## α-cristobalite SiO$_2$(101) surface with a coverage of 4.9 F/nm², etch step (*O)2SiF2 + CF3(g) → (*O)SiF2(CF3) + *O• (CF3• breaking the Si-O back bond, from the Si side; once the site has reacted with 1 HF), computational cell spanning 1.63 nm² in the surface plane
RPBE//r2SCAN+rVV10 results
remark: r2SCAN+rVV10 missed its lab check on barriers; a lower path may exist; semilocal DFT tends to lower or remove radicals' barriers
E$_a$ (from the adsorbed state): 2.36 eV
relative TS energy (separated reactants = 0): 2.49 eV
E$_a$,rev: 0.28 eV
overall reaction barrier, taken as the greatest climb from any state to one after it: 2.49 eV